{"formula": "amorphous 1:3:2 indium-gallium-zinc oxide", "case": "O atom (of a hydroxyl; neighbours Ga at 1.85 Å (which has 4 O), Zn at 2.12 Å (5 O); H at 0.968 Å; 0.97 Å from the defect) at interstitial H (charge +1; as a hydroxyl; nearest metals Ga at 2.4 Å, Zn at 2.5 Å, Zn at 2.8 Å, Zn at 2.9 Å and Zn at 2.9 Å), broadened by 1 eV, energy scale aligned to the experimental peak of ZnO", "xc": "LAK with a full core hole on r2SCAN geometries", "remark": "not checked against measurements; a learned potential made the glass", "peak cross-section of the O K-edge absorption (1st of 2 peaks) [Mb]": 1.48, "peak cross-section of the O K-edge absorption (2nd of 2 peaks) [Mb]": 0.61}
{"formula": "beta-Ga₂O₃ (C2/m) containing 3.2×10²¹ titanium atoms per cubic centimeter in place of 8.33% of its gallium atoms", "case": "periodically repeated neutral dopants, site with 6 O neighbors, r2SCAN lattice constants of the pristine host, no SOC", "xc": "HSE06 on r2SCAN geometries", "remark": "not checked against measurements", "magnetic moment per dopant [μB]": 1, "magnetic moment on Ti [μB]": 0.89, "magnetic moment on Ti's neighbors [μB]": -0.03}
{"formula": "gaseous CH2CHCH2SiH2SiH3", "xc": "ωB97X-D3(BJ)", "dipole moment [D]": 0.81}
{"formula": "(In, V) co-doped rutile TiO₂ with 1 In and 1 V on Ti sites in 8 formula units", "case": "energetically preferred among sampled configurations, mechanically free, P1 structure", "xc": "DD-PBE0 on r2SCAN+rVV10 geometries", "remark": "not checked against measurements", "computed band gap [eV]": 3.0}
{"formula": "bare amorphous InGaZnO4", "case": "surface Zn atom (bonded to 3 O, and to N of the adsorbate; 1.5 Å below the adsorbate-free surface's top heavy atom) beside intact adsorbed ZrCp(NMe2)3, coverage 0.86 per nm²", "xc": "r2SCAN+rVV10", "remark": "one small patch, and a learned potential made the glass; at best metastable, as a reacted form is lower", "shortest bond length Zn-O [Å]": 1.95, "longest bond length Zn-O [Å]": 2.09, "bond length Zn-N (to the adsorbate) [Å]": 2.06}
{"formula": "gaseous RuCpCl(CO)2", "case": "name: dicarbonylchloro(cyclopentadienyl)ruthenium", "xc": "ωB97X-D3(BJ)", "Cl-Ru-Cp angle [degrees]": 121}
{"formula": "gas-phase unimolecular decomposition of the CH₂NH₂ cation to NH₂CH + H⁺", "case": "parent molecule: aminomethyl radical", "xc": "ωB97M-V//ωB97X-D3(BJ)", "remark": "not checked against measurements", "dissociation energy at 0 K [eV]": 10.28}
{"formula": "Ge on P's site in free-standing monolayer phosphorene", "xc": "rev-vdW-DF2", "most stable charge with Fermi level in mid gap [e]": 0.00}
{"formula": "diamond cubic Si", "sg": "Fd-3m", "case": "Zn on Si's site next to interstitial Cu, charge +1, spin 1, about C3v symmetry, nucleus: Si with 3 Si at 2.35 Å, 1 Zn at 2.55 Å and 1 Cu at 2.58 Å, with the most spin, mean of 3 alike", "xc": "r2SCAN on HSE06 geometries", "remark": "the ground state is unsure; probably depends on the cell's size; the isotropic part lacks core polarization", "isotropic ²⁹Si hyperfine coupling a [MHz]": -28.5, "axial ²⁹Si hyperfine coupling b (A∥ = a + 2b) [MHz]": -10.7}
{"formula": "titanium monoaluminide", "sg": "P4/mmm", "case": "self-supporting film (orientation (111), thickness 0.69 nm), 3 atomic layers thick, indices refer to the four-atom unit cell", "xc": "RPBE on rescaled r2SCAN geometries", "remark": "this method missed its lab check on elements' work functions", "work function [eV]": 4.20}
{"formula": "N-terminated rock-salt TiN(111) / C11b MoSi2(110) junction", "case": "written bottom/top, 7:3 surface unit cells matched, mismatch strain up to 0.6%, each crystal twisted by 19° from the previous one (close-packed rows)", "xc": "LAK + Landauer transport", "remark": "the same calculation in r2SCAN missed its lab check on sharp joins of pure metals; an idealized interface; sensitive to the cell, as the crystal has few channels", "specific resistance [fΩ m²]": 13.8, "mean electron reflection probability (incident from the lower TiN) [%]": 96.0, "mean electron reflection probability (incident from the upper MoSi2) [%]": 49.8, "Landauer conductance per area [×10¹⁵ S/m²]": 0.05275}
{"formula": "gas-phase ion-pair formation e⁻ + HfCl2(OEt) → HfCl2⁻ + OEt⁺ (rearranged) + e⁻", "xc": "ωB97M-V//ωB97X-D3(BJ)", "remark": "not checked against measurements", "thermochemical threshold energy at 0 K [eV]": 10.10}